{"compound": "a free-standing (001) film of 6 cation layers cut from monoclinic (P21/c) ZrO2", "system": "2×1 cell, bare, doped with 2 Lu for Zr and 1 O vacancy per 54 Å² cell, dopants in the middle layers", "method": "PBEsol on r2SCAN+rVV10 geometries", "remark": "not checked against measurements; the doped film is only metastable", "solution energy (taking up bixbyite Lu2O3 and giving off monoclinic ZrO2) [eV per Lu]": 0.475, "magnitude of the change on doping in the vacuum-level step [eV]": 0.08}
{"compound": "SiH2I adsorbed on silicon-terminated PtSi(011) (lattice axes b < a < c) with a precoverage of 6.3 I per nm²", "system": "1.58 nm² of surface per periodic cell", "method": "r2SCAN+rVV10//rev-vdW-DF2", "remark": "the same calculation in rev-vdW-DF2 missed its lab check on clean surfaces; the surface itself rearranges", "formation energy (against SiH4(g), HI(g) and H2(g)) [eV]": -0.53, "change in adsorption energy from the clean surface (positive if weaker) [eV]": 1.45}
{"compound": "gas-phase Ru(p-cymene)(chd) + CH3 ⟶ Ru(cyclo[C(CH(CH3)2)CHCHC(CH2)CHCH])(chd) + CH4", "system": "chd: 1,3-cyclohexadiene, cymene: p-cymene", "method": "r2SCAN-D4//ωB97X-D3(BJ)", "remark": "the same calculation in ωB97M-V missed its lab check on transition metals' reaction enthalpies", "reaction enthalpy at 298 K [kJ/mol]": -61.6}
{"compound": "amorphous Ga-Zn oxide (Ga:Zn = 5:1)", "system": "Ga atom (bonded to 4 O; 3.36 Å from the defect) at an O vacancy with one H 2.4 Å away (charge -1; as H on metal; the missing O was bonded to 3 Ga; the metals nearest to the vacant site are Ga at 1.5 Å, Ga at 1.7 Å, Ga at 2.1 Å, Ga at 3.1 Å and Zn at 3.4 Å)", "method": "HSE06 on r2SCAN geometries", "remark": "such values missed their lab check; a learned potential made the glass; metals trap two of the electrons", "quadrupole coupling C_Q of ⁷¹Ga [MHz]": 7.7}
{"compound": "an extra Rh atom in amorphous Zr2Al2O7", "system": "charge +1, Fermi level at mid-gap, mean over cells' lowest sites", "method": "r2SCAN+rVV10 on r2SCAN geometries", "remark": "not checked against measurements; a learned potential made the glass", "solution energy (against bulk Rh) [eV]": 1.94, "solution energy (against a free Rh atom) [eV]": -3.85}
{"compound": "InGaZnO4 (amorphous, quench rate = 3 K/ps)", "system": "O atom (of a hydroxyl; neighbours Ga at 1.95 Å (which has 4 O), Zn at 2.05 Å (4 O), Zn at 2.11 Å (4 O); H at 1.021 Å; 1.02 Å from the defect) at an O vacancy holding two H (charge +2; as one H on metal and a hydroxyl; the missing O was bonded to 2 In and 2 Zn; nearest metals In at 2.1 Å, In at 2.1 Å, Zn at 2.2 Å, Zn at 2.5 Å and Ga at 3.4 Å)", "method": "DFT (r2SCAN)", "remark": "such values missed their lab check; a learned potential made the glass", "quadrupole coupling C_Q of ¹⁷O [MHz]": -2.78, "field-gradient asymmetry η": 0.82}
{"compound": "wurtzite GaN", "space_group": "P63mc", "system": "Al on Ga's site next to Mn on Ga's site, charge 0, spin 2, about Cs symmetry, nucleus: Ga with 4 N at 1.92 to 1.95 Å, 3.22 Å from the atom with the most spin, mean of 2 alike", "method": "DD-PBE0 on HSE06 geometries", "quadrupole coupling eQVzz/h of ⁶⁹Ga [MHz]": 3.00, "net spin on the atom (in its Voronoi cell) [electrons]": 0.012}
{"compound": "amorphous In2O3 containing an O_i defect", "system": "mean value over the sites", "method": "HSE06 + transition-state theory with r2SCAN prefactors", "remark": "a learned potential made the glass; not checked against measurements; it may sooner change its charge at most sites; a lower hop is often missed; leaves out hops that are too fast for the theory, which lowers the mean", "log10 of the lowest-barrier hop's rate per second (charge -2, the spare oxide ion moves on, at 100 °C)": 0.8, "log10 of the lowest-barrier hop's rate per second (charge -2, the spare oxide ion moves on, at 250 °C)": 4.3, "log10 of the lowest-barrier hop's rate per second (charge -2, the spare oxide ion moves on, at 400 °C)": 6.2}
{"compound": "(10-10) face of AlN with one F adsorbed on each topmost Al site and one H on each topmost N site", "system": "etch step *NH + HI(g) → I (on 1 Al) + *NH-H (HI splitting its H-I bond), computational cell spanning 0.93 nm² in the surface plane", "method": "r2SCAN+rVV10", "highest occupied level of the slab (before the step, relative to vacuum) [eV]": -8.55, "lowest unoccupied level of the slab (before the step, relative to vacuum) [eV]": -3.28, "change in the cell's outward dipole (at the transition state, from the surface before the step) [e Å]": -0.14}
{"compound": "hexagonal SiC", "space_group": "P63mc", "system": "oxygen interstitial at the 90-degree C-core basal-plane Shockley partial, 4H polytype, Burgers vector 1/3⟨1-100⟩, line along ⟨11-20⟩, glide plane (0001), core structure: glide set, with the single-period reconstruction, one defect per 12.3 Å of line", "method": "HSE06 on r2SCAN geometries", "remark": "the same calculation in r2SCAN missed its lab check in Si; the core shifts or is rebuilt, so it depends on the defects' spacing", "binding energy to the dislocation (positive if they attract, Fermi level at mid-gap, charge +1 at the core and 0 in the bulk) [eV]": 4.93, "binding energy to the dislocation (positive if they attract, charge 0) [eV]": 4.40}
{"compound": "the reaction Ir(MeCp)(chd)* → Ir(cyclo[C(CH2)CHCHCHCH])(chd)* + H* on Ir(211) precovered with 7.7 NH per nm²", "system": "1.82 nm² cell, chd: 1,3-cyclohexadiene", "method": "harmonic transition-state theory on optB88-vdW//rev-vdW-DF2", "remark": "the same calculation in rev-vdW-DF2 missed its lab check on clean surfaces' barriers; may be too fast, as any rise to the separated fragments isn't counted", "log10 of the reaction probability per collision from the gas (300 °C, if the layer doesn't block it)": -0.3}
{"compound": "gas-phase ligand exchange YCp3 + AlH3 → YHCp2 + AlH2Cp", "method": "ωB97M-V//ωB97X-D3(BJ)", "remark": "not checked against measurements", "reaction enthalpy at 298 K [kJ/mol]": 98.5, "Gibbs energy of reaction at 100 °C and 1 bar [kJ/mol]": 69.2, "Gibbs energy of reaction at 200 °C and 1 bar [kJ/mol]": 61.5, "Gibbs energy of reaction at 300 °C and 1 bar [kJ/mol]": 53.8, "Gibbs energy of reaction at 400 °C and 1 bar [kJ/mol]": 46.2}
{"compound": "α-quartz SiO2", "space_group": "P3221", "system": "Al on Si's site next to interstitial Li, charge +1, spin 1/2, about C1 symmetry, nucleus: O with 1 Si at 1.69 Å and 1 Al at 1.82 Å, with the most spin", "method": "r2SCAN on HSE06 geometries", "remark": "HSE06, which gave the structure, may spread the hole too far", "quadrupole coupling eQVzz/h of ¹⁷O [MHz]": -9.07, "net spin on the atom (in its Voronoi cell) [electrons]": 0.596}
{"compound": "the second transition state in the aqueous cleavage of the Si-O bond of Si(OH)3-OAs(OH)2 (a cluster model of arsenic-doped oxide) by HO2⁻ (keeping its O-O bond)", "system": "3 further explicit waters, etchant at 1 mol/L, associative path; at this point: Si-O breaks", "method": "B3LYP-D4/C-PCM", "Si-O distance (bond to the leaving group) [Å]": 2.278, "magnitude of the imaginary frequency [cm-1]": 184}
{"compound": "bilayer of GaSe-type Ga2SeTe (Te-Ga-Ga-Se from the bottom) on SnSe2 in AbC CaaC stacking", "system": "sites labeled bottom to top, uppercase for anions and lowercase for cations, strained to the same lattice parameter", "method": "rev-vdW-DF2", "remark": "not checked against measurements; rough, as the gap is nearly or fully closed; sensitive to the choice of valence shells", "energy relative to AbC AbbA stacking [meV per unit cell]": 96.30, "interlayer spacing between the facing atomic planes [Å]": 3.954}
{"compound": "hydroxylated anatase TiO2(001) at a terminal OH coverage of 4.7 nm⁻²", "system": "surface O atom (bonded to H and 2 Ti; 1.2 Å below the adsorbate-free surface's top heavy atom) beside reacted NF3 (split into NO (with O from the slab, with no bond to the surface) and 3 × F (on Ti)), coverage 0.78 × 10¹⁴ cm⁻²", "method": "PBEsol ΔSCF on r2SCAN+rVV10 geometries", "remark": "its lab check passed, but had no case like this; the real surface's full reconstruction is left out; other products may be lower", "core-level O 1s binding energy (from the vacuum level of the adsorbate-free surface, calibrated to one measured line) [eV]": 537.09, "core-level O 1s binding-energy shift (relative to the substrate's own line) [eV]": 1.40}
{"compound": "amorphous indium gallium zinc oxide with an atomic ratio of In:Ga:Zn = 1:2:1", "system": "In atom (bonded to 5 O; 3.93 Å from the defect) at an O vacancy with one H 2.3 Å away (charge -1; as H on metal; the missing O was bonded to 1 In, 2 Ga and 1 Zn; the metals nearest to the vacant site are Ga at 1.6 Å, In at 1.7 Å, Ga at 2.5 Å, Zn at 2.6 Å and In at 3.7 Å)", "method": "DFT (r2SCAN)", "remark": "such values missed their lab check, which had only other elements; a learned potential made the glass; metals trap two of the electrons, and in HSE06 such forms are almost never as stable as charge +1", "quadrupole coupling C_Q of ¹¹⁵In [MHz]": -270, "field-gradient asymmetry η": 0.22}
{"compound": "β-Ga2O3", "space_group": "C2/m", "system": "Ca on Ga's site next to Fe on Ga's site, charge -1, spin 5/2, on the Ga site with 6 O at a mean 2.00 Å and the Ga site with 6 O at a mean 2.00 Å, about C1 symmetry, nucleus: Ca with 6 O at 2.16 to 2.31 Å, part of the defect, 3.08 Å from the atom with the most spin", "method": "hybrid DFT (HSE06)", "remark": "the isotropic part lacks core polarization", "principal ⁴³Ca hyperfine value (smallest in size) [MHz]": -0.22, "principal ⁴³Ca hyperfine value (middle in size) [MHz]": -0.25, "principal ⁴³Ca hyperfine value (largest in size) [MHz]": -0.76}
{"compound": "a single Rh adatom on monolayer 1T-PtS2", "method": "transition-state theory on r2SCAN+rVV10", "remark": "this method missed its lab check on barriers; the search for paths was incomplete; a saddle lies slightly off the traced path", "rate per path of hopping in the easiest direction (25 °C) [s⁻¹]": 9.4e+06, "rate per path of hopping in the easiest direction (100 °C) [s⁻¹]": 1.3e+08, "rate per path of hopping in the easiest direction (250 °C) [s⁻¹]": 2.7e+09, "rate per path of hopping in the easiest direction (400 °C) [s⁻¹]": 1.5e+10}
{"compound": "single Ga atom adsorbed on W(100)", "method": "r2SCAN+rVV10", "remark": "the slab's magnetism may be an artefact", "distance to the nearest W atom (at its lowest site) [Å]": 2.63, "height above the clean surface's outermost atom (at its lowest site) [Å]": 1.31, "Bader charge (at its lowest site) [e]": -0.40, "magnitude of its Hirshfeld spin moment (at its lowest site) [μB]": 0.00}
{"compound": "amorphous In-Ga-Zn oxide (In:Ga:Zn = 1:4:1)", "system": "nearest metal to an H on metal at interstitial H (charge -1)", "method": "LAK ΔSCF on r2SCAN geometries", "remark": "not checked against measurements; a learned potential made the glass; without the cell's charged background, about 0.2 eV higher per unit of positive charge; some sites include a lasting rearrangement of the glass; most sites probably have a lower form", "core-level Zn 2p binding-energy shift (relative to its element's mean in the defect-free film, lowest of 5 sites where that is Zn) [eV]": -0.33, "core-level Zn 2p binding-energy shift (relative to its element's mean in the defect-free film, highest of 5 sites where that is Zn) [eV]": 0.57}
{"compound": "gas-phase dissociative ionization e⁻ + Cu(nacnac)(PF3) → Cu(nacnac)⁺ + PF3 + 2 e⁻", "system": "nacnac: N,N'-dimethyl-2,4-pentanediiminato", "method": "PBE0-D3(BJ)//ωB97X-D3(BJ)", "remark": "not checked against measurements", "thermochemical threshold energy at 0 K [eV]": 7.94}
{"compound": "Ge(111), with one H on each top Ge atom", "system": "etch step (*Ge)SiF3 + HF(g) → *GeH + SiF4(g) (HF breaking the last Si-Ge back bond), 1.25 nm² cell", "method": "HSE06-D3(BJ)//r2SCAN+rVV10", "remark": "not checked against measurements", "adsorption energy before reaction (negative if bound) [eV]": -0.21, "reaction energy (from the separated reactants to the separated products) [eV]": -0.87, "reaction energy (from the separated reactants to the adsorbed products, before desorption) [eV]": -1.09, "desorption energy of the gaseous product [eV]": 0.22}
{"compound": "CF2/m-WO3(001) (clean surface)", "system": "molecular adsorbate, areal density 0.92 nm⁻²", "method": "r2SCAN+rVV10", "remark": "a self-trapped state could be lower; the gap nearly closes, so it's sensitive to the cell and method", "net Bader charge on the adsorbate [e]": 1.10, "vacuum level shift on adsorption [eV]": -0.14, "magnitude of the adsorbate's Hirshfeld spin moment [μB]": 0.00}
{"compound": "corundum (Al2O3)", "system": "Ir replacing Al (IrAl), charge +3, spin 3/2, about C3 symmetry, nucleus: Al with 6 O at 1.78 to 2.12 Å, 2.92 Å from the atom with the most spin, mean of 3 alike", "method": "r2SCAN on HSE06 geometries", "remark": "the isotropic part lacks core polarization", "isotropic ²⁷Al hyperfine coupling a [MHz]": 2.48, "axial ²⁷Al hyperfine coupling b (A∥ = a + 2b) [MHz]": 0.91}
{"compound": "interfacial In dangling bond backed by two As and one O, with F added, in Al2O3 on In-terminated InAs(001)", "system": "depth 0.5 Å in InAs from interface 2, between its lower cation-terminated (001) face and Al2O3", "method": "HISS", "remark": "one site in one model; a nearby site is lower; a lower state of another sort isn't counted; the site was built around H, so may be tight; a lower structure may be missing; the passivant also bonds to other atoms; includes a wider rearrangement of the stack; not checked against measurements", "passivation reaction energy (negative if exothermic) exchanging atoms with F2 molecules (Fermi level at mid-gap of InAs) [eV]": -3.56, "passivation reaction energy (negative if exothermic) from HF, releasing 1/2 H2 (Fermi level at mid-gap of InAs) [eV]": -0.52}
{"compound": "SiH3Cl* → SiH2Cl* + H* step on RhSi(011) with Si termination, MnP prototype, axes b < a < c, and 8.8 Cl per nm² preadsorbed", "system": "1.58 nm² of surface per periodic cell", "method": "harmonic transition-state theory on RPBE//rev-vdW-DF2", "remark": "the reactant is unbound in this method, so this means little", "log10 of the forward rate constant in s⁻¹ (200 °C)": -4.6, "log10 of the forward rate constant in s⁻¹ (300 °C)": -1.9, "log10 of the forward rate constant in s⁻¹ (400 °C)": 0.0}
{"compound": "β-Si3N4(0001) surface with 6.0 F atoms and 6.0 NH groups per nm²", "system": "etch step (*N)2SiF2 + H2O(g) → (*N)SiF2(OH) + *NH (H2O breaking the Si-N back bond; once the site has reacted with 1 HF; the site also has a dative bond to *NH2), computational cell spanning 1.50 nm² in the surface plane", "method": "transition-state theory on RPBE//r2SCAN+rVV10", "remark": "r2SCAN+rVV10 missed its lab check on barriers; a higher saddle may lie on the way; a lower path may exist", "log10 of the rate of crossing the barrier in s⁻¹ (from the gas at 1 Torr, per free site, 25 °C)": -21.7, "log10 of the rate of crossing the barrier in s⁻¹ (from the gas at 1 Torr, per free site, 250 °C)": -11.8, "log10 of the rate of crossing the barrier in s⁻¹ (from the gas at 1 Torr, per free site, 600 °C)": -6.6}
{"compound": "amorphous In-Ga-Zn oxide (In:Ga:Zn = 3:1:1)", "system": "H atom (neighbours Ga at 1.62 Å (which has 3 O), In at 2.02 Å (4 O); nearest O at 2.67 and 2.78 Å) at an O vacancy holding two H (charge +2; as one H on metal and a hydroxyl; the missing O was bonded to 2 In and 1 Ga; nearest metals Ga at 1.7 Å, In at 2.3 Å, In at 2.9 Å, In at 3.3 Å and Zn at 3.4 Å)", "method": "DFT (r2SCAN)", "remark": "such values missed their lab check, which had only other elements; a learned potential made the glass; includes a lasting rearrangement of the glass", "quadrupole coupling C_Q of ²H [MHz]": 0.068, "field-gradient asymmetry η": 0.30}
{"compound": "amorphous Ga-Zn oxide (Ga:Zn = 1:5)", "system": "Zn atom (bonded to 4 O; to 3 O without the defect; 3.34 Å from the defect) at interstitial H (charge +1; as a hydroxyl; nearest metals Zn at 2.4 Å, Zn at 2.4 Å, Zn at 2.5 Å, Zn at 2.5 Å and Zn at 2.7 Å)", "method": "LAK on r2SCAN geometries", "remark": "such values missed their lab check; a learned potential made the glass; the sign means little, as η is near 1", "quadrupole coupling C_Q of ⁶⁷Zn [MHz]": -35.4}
{"compound": "initial complex formed between Ta(NH2)Cl4 and NH3 in the gas phase before protolytic cleavage to Ta(NH2)2Cl3 and HCl", "system": "singlet spin state", "method": "PBE0-D3(BJ)//ωB97X-D3(BJ)", "remark": "not checked against measurements", "enthalpy at 298 K relative to the separated reactants [kJ/mol]": -93.8}
{"compound": "tetragonal Ru2Al3", "space_group": "I4/mmm", "system": "isolated [110] wire in vacuum, 1.21 nm in diameter,, 37 atoms/cell, cell formula Al22Ru15", "method": "RPBE on rescaled r2SCAN geometries", "remark": "functionals differ widely on its moments", "largest atomic magnetic moment [μB]": 0.65, "lowest atomic magnetic moment (negative if opposed to the largest) [μB]": -0.01, "net sum of the atomic magnetic moments (per 37-atom cell) [μB]": 1.08}